DFT results

Q: What does phonons alone in PBEsol, at 300 K give for RbK7ZnSn [P3m1]?
A: The mean free path of electrons at 300 K is 26.6 nm.

Task: estimate the r²SCAN result for Mg2HgIn [I4/mmm].
Answer: share of sunlight that a flat surface absorbs 15 %, plasmonic quality −ε1/ε2 at 300 nm 2.76, reflectance at 300 nm 81 %, transmittance of daylight through a film 10 nm thick 23 % and contrast of the reflectance between polarisations at 300 nm 0 points

Q: What does HSE06+D3 give for antimony triiodide [R-3]?
A: The computed least direct gap is 2.57 eV and the density is 5.39 g/cm³.
In experiments on it, the band gap is 2.3 eV and the density is 4.85 g/cm³ (299 K).

Task: estimate the r²SCAN result for Ba2YbPt2 [Immm].
Answer: volume 30.4 Å³/atom